Calculated properties

- polar Pca2_1 ZrO2(001) slab between the (110) faces of two molybdenum electrodes shorted together, 8 cation planes thick, bcc Mo strained to fit the film, abrupt single-domain model, polarization counted from cubic fluorite, with 1/2 O added for each outermost cation at its top interface, polarized away from the top interface: r2SCAN+rVV10 (remark: not checked against measurements) electric field across the film thickness (negative when opposing the polarisation) 1.1 MV/cm
- polar o-phase (Pca21) Hf0.5Zr0.5O2(001) with RuAl(110) top and bottom contacts shorted together, 8 cation planes thick, ordered alloy, CsCl-type RuAl strained to fit the film, abrupt single-domain model, polarization counted from cubic fluorite, with 1 O removed for each outermost cation at its top interface, polarized toward the top interface: PBEsol on r2SCAN+rVV10 geometries (remark: not checked against measurements; a band edge may be pinned at the Fermi level) electric field across the film thickness (negative when opposing the polarisation) -5.3 MV/cm
- a shorted capacitor of wurtzite ZnO (0001) between MoSi2(110) electrodes, 8 cation planes thick, tetragonal MoSi2 strained to fit the film, abrupt single-domain model: PBEsol on r2SCAN+rVV10 geometries (remark: not checked against measurements; the electrode is strained by up to 5.6%; carriers spilled into the film in r2SCAN+rVV10, so barriers and fields reflect a pinned band edge, not the interface) electric field across the film thickness (negative when opposing the polarisation) 3.8 MV/cm
- short-circuited WN(0001)/GaN(0001)/WN(0001) capacitor with a wurtzite film and W-terminated electrodes, 8 cation planes thick, NiAs-type WN strained to fit the film, single domain: self-consistent HSE06 on r2SCAN+rVV10 geometries (remark: not checked against measurements; an interface reacted; carriers spilled into the film in r2SCAN+rVV10, so barriers and fields reflect a pinned band edge, not the interface; a hybrid is unreliable in the metal) electric field across the film thickness (negative when opposing the polarisation) 4.4 MV/cm
- (001)-oriented polar orthorhombic Hf0.5Zr0.5O2 (space group Pca2_1) between short-circuited titanium-terminated TiN(111) electrodes, 8 cation planes thick, ordered alloy, rock-salt TiN strained to fit the film, abrupt single-domain model, polarization counted from cubic fluorite, with W in place of all the outermost cations and 1 O added for each outermost cation at its top interface, polarized toward the top interface: PBEsol on r2SCAN+rVV10 geometries (remark: not checked against measurements; sensitive to spin) electric field across the film thickness (negative when opposing the polarisation) 6.6 MV/cm
- (001)-oriented polar orthorhombic Hf0.5Zr0.5O2 (space group Pca2_1) between short-circuited hafnium-terminated HfN(111) electrodes, NaCl-type HfN strained onto a cation-ordered film of 8 cation planes, sharp-interface monodomain model, polarization relative to the cubic CaF₂-type structure: r2SCAN+rVV10 (remark: not checked against measurements; the electrode is strained by up to 5.3%; the film became distorted at an interface) electric field across the film thickness (negative when opposing the polarisation) -3.0 MV/cm
- polar Pca2_1 Hf0.5Zr0.5O2(001) slab between the (110) faces of two molybdenum electrodes shorted together, 8 cation planes thick, ordered alloy, bcc Mo strained to fit the film, abrupt single-domain model, polarization counted from cubic fluorite, with 1/2 O removed for each outermost cation at its top interface, polarized away from the top interface: r2SCAN+rVV10 (remark: not checked against measurements) electric field across the film thickness (negative when opposing the polarisation) 0.6 MV/cm
- short-circuited NbN(111)/Al0.86B0.14N(0001)/NbN(111) capacitor with a wurtzite film and N-terminated electrodes, 8 cation planes across the film, ordered cation sublattice with zigzag chains of the minority species, film's in-plane lattice imposed on NaCl-type NbN, no domain walls: TASK on r2SCAN+rVV10 geometries (remark: not checked against measurements; an electrode reconstructed; an interface reacted) electric field across the film thickness (negative when opposing the polarisation) -5.4 MV/cm
- a shorted capacitor of wurtzite Al0.86B0.14N (0001) between W-ended WN(0001) electrodes, 8 cation planes thick, ordered alloy with zigzag chains of the rarer cation, NiAs-type WN strained to fit the film, single domain: r2SCAN+rVV10 (remark: not checked against measurements; the electrode is strained by up to 5.5%; an interface reacted) electric field across the film thickness (negative when opposing the polarisation) 1.7 MV/cm
- MFM capacitor of tetragonal (P4mm) PbZr0.5Ti0.5O3 (001) with its Ir-terminated IrAl(001) top and bottom electrodes shorted, 17 cation planes thick, ending in (Zr,Ti)O2, ordered alloy, CsCl-type IrAl strained to fit the film, abrupt single-domain model: TASK on r2SCAN+rVV10 geometries (remark: not checked against measurements; the electrode is strained by up to 5.7%; sensitive to the k-mesh; carriers spilled into the film in r2SCAN+rVV10, so barriers and fields reflect a pinned band edge, not the interface) electric field across the film thickness (negative when opposing the polarisation) -4.7 MV/cm
- polar Pca2_1 HfO2(001) slab between the (110) faces of two molybdenum electrodes shorted together, 8 cation planes thick, bcc Mo strained to fit the film, abrupt single-domain model, polarization counted from cubic fluorite, with 1/2 O added and 1/2 H added for each outermost cation at its top interface, polarized toward the top interface: LDA on r2SCAN+rVV10 geometries (remark: not checked against measurements) electric field across the film thickness (negative when opposing the polarisation) -0.5 MV/cm
- polar Pca2_1 HfO2(001) slab between the (110) faces of two tungsten electrodes shorted together, 8 cation planes thick, bcc W strained to fit the film, abrupt single-domain model, polarization counted from cubic fluorite, with 1/2 H added for each outermost cation at its top interface, polarized toward the top interface: LDA on r2SCAN+rVV10 geometries (remark: not checked against measurements) electric field across the film thickness (negative when opposing the polarisation) 1.8 MV/cm
- polar Pca2_1 Hf0.5Zr0.5O2(001) slab between the (110) faces of two tungsten electrodes shorted together, 8 cation monolayers, chemically ordered alloy, epitaxially strained bcc W, ideal abrupt monodomain, nonpolar reference cubic fluorite, Pt substituted for the electrode metal in the plane next to the film at the top interface, P pointing toward the bottom, away from the top interface: RPBE on r2SCAN+rVV10 geometries (remark: not checked against measurements; an electrode reconstructed) electric field across the film thickness (negative when opposing the polarisation) -0.9 MV/cm
- a shorted capacitor of monoclinic (P21/c) Hf0.5Zr0.5O2 (001) between Ir(110) electrodes, 8 cation planes thick, ordered alloy, clamped to the polar phase's lattice, twofold axis a along the polar phase's long axis, fcc Ir strained to fit the film, abrupt single-domain model: TASK on r2SCAN+rVV10 geometries (remark: not checked against measurements) electric field across the film thickness (magnitude) 0.0 MV/cm
- shorted PbTiO3 FeCAP (P4mm phase, (001) orientation) with NbO2-terminated SrNbO3(001) on both sides, 17 cation planes thick, ending in PbO, cubic perovskite SrNbO3 strained to fit the film, started as one domain, polarity named as it started: RPBE on r2SCAN+rVV10 geometries (remark: not checked against measurements; the film split into two opposed domains, so its polarization and field are only means; the relaxation didn't fully converge; sensitive to the k-mesh; sensitive to spin; carriers spilled into the film in r2SCAN+rVV10, so barriers and fields reflect a pinned band edge, not the interface; rough, as the potential in the film isn't linear) electric field across the film thickness (negative when opposing the polarisation) -0.5 MV/cm
- a shorted capacitor of tetragonal (P4mm) PbTiO3 (001) between Ag(001) electrodes, 16 cation planes thick, ending in TiO2 below and PbO above, fcc Ag strained to fit the film, abrupt single-domain model, polarized toward the top interface: TASK on r2SCAN+rVV10 geometries (remark: not checked against measurements; the electrode is strained by up to 5.0%; sensitive to the k-mesh; a band edge is near the Fermi level in r2SCAN+rVV10, so carriers may spill into the film) electric field across the film thickness (negative when opposing the polarisation) -3.6 MV/cm